Compound & Space group & System & Functional & Remark & Result & experiment \\
\hline
Hf3Sn3N8 & R-3m & +2% biaxial strain parallel to (11-20), zero out-of-plane strain & DFT-PBEsol & - & average nearest-neighbor distance 2.146 angstrom; shortest Hf–neighbor distance in the first coordination shell 2.193 angstrom; d_max from Hf to its first coordination shell 2.206 angstrom & - \\
Fe5Pd & P-3m1 & on the lattice of Fe5Ni & DFT-PBE & - & average nearest-neighbor distance 2.504 angstrom; ⟨d_NN⟩ (Pd site, 12-fold coordination) 2.604 angstrom & - \\
PbCdGeS4 & I-4 & +2.4% biaxial strain parallel to (001), zero out-of-plane strain & DFT-PBEsol & - & average nearest-neighbor distance 2.369 angstrom; shortest Cd–neighbor distance in the first coordination shell 2.542 angstrom; d_max from Cd to its first coordination shell 2.542 angstrom & - \\
Cd6S3Se2Te & P4/mmm & at the lattice parameters of Sn6S3Se2Te & DFT-PBE & - & average nearest-neighbor distance 2.825 angstrom; ⟨d_NN⟩ (Cd site, 6-fold coordination) 3.014 angstrom & - \\
ZrTaNb2N4 & Pmm2 & +2.4% biaxial strain parallel to (001), zero out-of-plane strain & DFT-PBEsol & - & average nearest-neighbor distance 2.223 angstrom; shortest Ta–neighbor distance in the first coordination shell 2.213 angstrom; d_max from Ta to its first coordination shell 2.239 angstrom & - \\
FeCo6Pt & P4/mmm & +1.5% biaxial strain in the (110) plane, other dimensions held & DFT-PBEsol & - & average nearest-neighbor distance 2.509 angstrom; shortest Pt–neighbor distance in the first coordination shell 2.518 angstrom; d_max from Pt to its first coordination shell 2.582 angstrom & - \\
Li2NiAlO4 & C2/m & +3% biaxial strain parallel to (001), zero out-of-plane strain & DFT-PBEsol & - & average nearest-neighbor distance 1.940 angstrom; shortest Al–neighbor distance in the first coordination shell 1.886 angstrom; d_max from Al to its first coordination shell 1.960 angstrom & - \\
RuFe3C4 & R3 & under +3.38% shear between [11-20] and [1-100] & DFT-PBEsol & - & average nearest-neighbor distance 1.886 angstrom; shortest C–neighbor distance in the first coordination shell 1.867 angstrom; d_max from C to its first coordination shell 2.025 angstrom & - \\
Mo2SSeTe2 & Cm & under +4.5% shear between [100] and [010] & rVV10 & - & average nearest-neighbor distance 2.567 angstrom; shortest Te–neighbor distance in the first coordination shell 2.733 angstrom; d_max from Te to its first coordination shell 2.773 angstrom & - \\
PbCd5S3Se3 & Cm & under +1.5% shear between [100] and [010] & DFT-PBEsol & - & average nearest-neighbor distance 2.570 angstrom; shortest Pb–neighbor distance in the first coordination shell 2.729 angstrom; d_max from Pb to its first coordination shell 2.920 angstrom & - \\
Ge2SiN4 & I-42d & +3% uniaxial strain along [100], other dimensions held & DFT-PBE & - & average nearest-neighbor distance 1.798 angstrom; shortest Ge–neighbor distance in the first coordination shell 1.880 angstrom; d_max from Ge to its first coordination shell 1.887 angstrom & - \\
AuAgSn2 & P-6m2 & at the lattice parameters of AuCuSn2 & DFT-PBE & - & average nearest-neighbor distance 2.741 angstrom; ⟨d_NN⟩ (Ag site, 8-fold coordination) 2.785 angstrom & - \\
Ti2Ag & P63/mmc & on the lattice of Ti2Ga & DFT-PBE & - & average nearest-neighbor distance 2.654 angstrom; ⟨d_NN⟩ (Ag site, 11-fold coordination) 2.819 angstrom & - \\
Li2TaAsO6 & R-3 & on the lattice of Li2TaNbO6 & DFT-PBE & - & average nearest-neighbor distance 1.959 angstrom; ⟨d_NN⟩ (As site, 6-fold coordination) 1.899 angstrom & - \\
Ru4Pb3Si & R3 & at the lattice parameters of Ru4Ge3Si & DFT-r2SCAN & - & average nearest-neighbor distance 2.441 angstrom; ⟨d_NN⟩ (Pb site, 13-fold coordination) 2.780 angstrom & - \\
NbMoRu6 & P4/mmm & +3% biaxial strain parallel to (001), zero out-of-plane strain & DFT-r2SCAN & - & average nearest-neighbor distance 2.748 angstrom; shortest Ru–neighbor distance in the first coordination shell 2.729 angstrom; d_max from Ru to its first coordination shell 2.806 angstrom & - \\
GeSi7 & R3 & +2.25% shear strain between [1-100] and [0001] & DFT-PBEsol & - & average nearest-neighbor distance 2.353 angstrom; shortest Ge–neighbor distance in the first coordination shell 2.405 angstrom; d_max from Ge to its first coordination shell 2.428 angstrom & - \\
Sn2SSe & R-3m & -3% biaxial strain parallel to (10-10), zero out-of-plane strain & DFT-PBE & - & average nearest-neighbor distance 2.881 angstrom; shortest Se–neighbor distance in the first coordination shell 2.947 angstrom; d_max from Se to its first coordination shell 2.985 angstrom & - \\
Ti2ZrN3 & P-3m1 & at the lattice parameters of Hf2ZrN3 & DFT-PBE & - & average nearest-neighbor distance 2.275 angstrom; ⟨d_NN⟩ (Ti site, 6-fold coordination) 2.261 angstrom & - \\
CdZnS2 & P3m1 & ε = +2% along [0001], all other strain components zero & DFT-PBEsol & - & average nearest-neighbor distance 2.392 angstrom; shortest Cd–neighbor distance in the first coordination shell 2.501 angstrom; d_max from Cd to its first coordination shell 2.541 angstrom & - \\
TiSn2S6 & - & nanosheet, biaxially strained in plane by -0.75% & DFT-PBEsol & - & average nearest-neighbor distance 2.485 angstrom; geometric thickness (center to center of the outermost atoms) 2.976 angstrom; shortest Ti–neighbor distance in the first coordination shell 2.437 angstrom; d_max from Ti to its first coordination shell 2.461 angstrom & - \\
LuAP (LuAlO3) & P6_3/mmc & -1.5% biaxial strain parallel to (10-10), zero out-of-plane strain & DFT-r2SCAN & - & average nearest-neighbor distance 1.902 angstrom; shortest Al–neighbor distance in the first coordination shell 1.796 angstrom; d_max from Al to its first coordination shell 1.944 angstrom & - \\
Zr2SnSiO8 & I-4m2 & +2% biaxial strain parallel to (001), zero out-of-plane strain & DFT-PBE & - & average nearest-neighbor distance 1.875 angstrom; shortest Sn–neighbor distance in the first coordination shell 1.953 angstrom; d_max from Sn to its first coordination shell 1.953 angstrom & - \\
hafnium ditelluride (HfTe2) & P-3m1 & - & PBE+D3(BJ) & - & average nearest-neighbor distance 2.870 angstrom; lattice parameter a 3.883 angstrom; c lattice constant 6.561 angstrom; ⟨d_NN⟩ (Te site, 3-fold coordination) 2.870 angstrom & a = 3.95, c = 6.69 Å (1T) \\
niobium disulfide (NbS2) & - & nanosheet, at the lattice parameters of VS2 & DFT-PBE & - & average nearest-neighbor distance 2.447 angstrom; geometric thickness (center to center of the outermost atoms) 3.229 angstrom; ⟨d_NN⟩ (Nb site, 6-fold coordination) 2.447 angstrom & - \\
niobium dioxide (NbO2) & P4_2/mnm & at the lattice parameters of VO2 & DFT-PBEsol & - & average nearest-neighbor distance 1.870 angstrom; ⟨d_NN⟩ (Nb site, 6-fold coordination) 1.917 angstrom & - \\
copper(II) fluoride (CuF2) & - & nanosheet, at the lattice parameters of AgF2 & DFT-r2SCAN & - & average nearest-neighbor distance 1.946 angstrom; geometric thickness (center to center of the outermost atoms) 1.645 angstrom; ⟨d_NN⟩ (Cu site, 4-fold coordination) 1.947 angstrom & - \\
MoAl4 & Immm & at the lattice parameters of MoGa4 & DFT-PBEsol & - & average nearest-neighbor distance 2.428 angstrom; ⟨d_NN⟩ (Al site, 7-fold coordination) 2.591 angstrom & - \\
ZnHgBr4 & - & nanosheet & DFT-PBEsol & - & average nearest-neighbor distance 2.644 angstrom; geometric thickness (center to center of the outermost atoms) 3.100 angstrom; lattice parameter a 3.860 angstrom; b-axis length 6.768 angstrom; ⟨d_NN⟩ (Zn site, 6-fold coordination) 2.628 angstrom & - \\
titanium disulfide (TiS2) & P-3m1 & at the lattice parameters of TiSe2 & PBE+D3(BJ) & - & average nearest-neighbor distance 2.443 angstrom; ⟨d_NN⟩ (S site, 3-fold coordination) 2.443 angstrom & - \\
Hg4Se3Te & P3m1 & - & DFT-PBEsol & doubtful & average nearest-neighbor distance 2.682 angstrom; c lattice constant 14.44 angstrom & - \\
SrTaNb2C6 & Cm & -3.6% biaxial strain parallel to (010), zero out-of-plane strain & DFT-PBE & - & average nearest-neighbor distance 1.714 angstrom; shortest Sr–neighbor distance in the first coordination shell 2.639 angstrom; d_max from Sr to its first coordination shell 2.714 angstrom & - \\